Lu2N in P63mc | OFR2 (remark: doubtful: it includes the strain energy of another functional's geometry) | energy of formation: -1.27 eV per atom
MnPtAu₂ intermetallic in P4/mmm, No. 123 | DFT (PBEsol) (remark: not the ground state) | bulk modulus: 189 GPa
PtMn intermetallic in P4/mmm, No. 123, +2% (100) biaxial strain | AM05 | largest spin moment on one atom: 3.489 μB [experiment: unstrained PtMn (P4/mmm): ordered moment = 4.3 μB (for Mn, atomically ordered)]
Ca₃Al₂P₄ (calcium aluminum phosphide) in C2/c, No. 15 | r2SCAN meta-GGA | volume: 22.3 Å³ per atom